crystal, system, method, remark, result
amorphous-phase InGaZnO₄, "O atom (bonded to 2 Ga and 1 Zn; 2.60 Å from the defect) at an O vacancy holding one H (charge -1; as H on metal; the missing O was bonded to 1 In, 2 Ga and 1 Zn; nearest metals Ga at 1.8 Å, Ga at 2.1 Å, In at 2.3 Å, Zn at 2.4 Å and In at 3.7 Å)", HSE06 on r²SCAN geometries, "such values missed their lab check; a learned potential made the glass; metals trap two of the electrons, and in HSE06 such forms are almost never as stable as charge +1", ¹⁷O quadrupolar coupling constant C_Q 5.81 MHz
a-InGaZnO (In:Ga:Zn = 2:2:1), "O atom (bonded to 2 Ga and 1 Zn; 3.13 Å from the defect) at interstitial H (charge -1; as a hydroxyl; nearest metals Zn at 2.4 Å, Ga at 2.5 Å, In at 2.5 Å, In at 3.0 Å and Ga at 3.2 Å)", HSE06 on r²SCAN geometries, "such values missed their lab check; a learned potential made the glass; it may ionize in a larger cell; metals trap two of the electrons, and in HSE06 such forms are almost never as stable as charge +1", ¹⁷O quadrupolar coupling constant C_Q 5.83 MHz
amorphous In-Ga-Zn oxide (In:Ga:Zn = 1:1:4), "O atom (bonded to 1 Ga and 2 Zn; 3.20 Å from the defect) at an O vacancy (charge +2; the missing O was bonded to 2 In and 2 Zn; nearest metals Zn at 2.4 Å, In at 2.4 Å, In at 2.4 Å, Zn at 2.9 Å and Zn at 3.4 Å)", HSE06 on r²SCAN geometries, "such values missed their lab check; a learned potential made the glass; the sign means little, as η is near 1", ¹⁷O quadrupolar coupling constant C_Q 3.29 MHz
a-InGaZnO (In:Ga:Zn = 10:1:1), "O atom (bonded to 3 In and 1 Zn; 3.09 Å from the defect) at interstitial H (charge -1; as H on metal; nearest metals Zn at 1.8 Å, In at 2.0 Å, In at 2.1 Å, Zn at 3.2 Å and In at 3.3 Å)", LAK on r²SCAN geometries, such values missed their lab check; a learned potential made the glass; usually not the lowest form at this charge, ¹⁷O quadrupolar coupling constant C_Q -1.28 MHz
a-InGaZnO (In:Ga:Zn = 3:1:2), "O atom (bonded to 3 In at 1.99 to 2.19 Å), defect-free, melt-quenched sample 4", HSE06 on r²SCAN geometries, such values missed their lab check; a learned potential made the glass, ¹⁷O quadrupolar coupling constant C_Q -5.42 MHz
Ga-Zn-O in the amorphous phase (Ga:Zn at. ratio 1:5), "O atom (bonded to 1 Ga and 2 Zn; 3.77 Å from the defect) at interstitial H (charge -1; as a hydroxyl; nearest metals Zn at 2.4 Å, Zn at 2.4 Å, Zn at 2.6 Å, Zn at 2.6 Å and Zn at 2.7 Å)", DFT (r2SCAN), "such values missed their lab check; a learned potential made the glass; metals trap two of the electrons, and in HSE06 such forms are almost never as stable as charge +1; includes a lasting rearrangement of the glass", ¹⁷O quadrupolar coupling constant C_Q 4.66 MHz; EFG asymmetry parameter η 0.54
a-InGaZnO (In:Ga:Zn = 1:4:1), "O atom (bonded to 1 In, 2 Ga and 1 Zn at 1.97 to 2.07 Å), defect-free, melt-quenched sample 1", HSE06 on r²SCAN geometries, such values missed their lab check; a learned potential made the glass, ¹⁷O quadrupolar coupling constant C_Q 2.98 MHz
a-InGaZnO (In:Ga:Zn = 2:1:2), "O atom (bonded to 1 In, 1 Ga and 1 Zn; to 2 In, 1 Ga and 1 Zn without the defect; 2.99 Å from the defect) at an O vacancy (charge +2; the missing O was bonded to 2 Ga and 1 Zn; nearest metals Zn at 2.1 Å, Ga at 2.3 Å, Ga at 2.8 Å, Zn at 3.1 Å and In at 3.1 Å)", DFT (r2SCAN), such values missed their lab check; a learned potential made the glass, ¹⁷O quadrupolar coupling constant C_Q -3.57 MHz; EFG asymmetry parameter η 0.73